Simulation summary

formula	case	theory	remark	result
O vacancy with added 2 H near the interface of amorphous SiO₂ on amorphous InGaZnO₄ (model 2)	within non-crystalline SiO₂, 1.7 Å from interface no. 1	HISS	one site in one model; one charge is only metastable; the passivant doesn't stay bonded at the defect; includes a wider rearrangement of the stack; an unsure charge correction; its depth differs with its charge; the same calculation in HSE06 missed its lab check	(+4/+3) charge transition level above the a-InGaZnO₄ VBM 5.57 eV
O vacancy with 2 N in place of 2 O beside it near the interface of amorphous Al₂O₃ on amorphous InGaZnO₄	within non-crystalline InGaZnO₄, 6.4 Å from interface no. 1	HSE	one site in one model; the glass itself may hold the carrier; includes a wider rearrangement of the stack; an unsure charge correction; this method missed its lab check	(+3/0) charge transition level above the a-InGaZnO₄ VBM 1.87 eV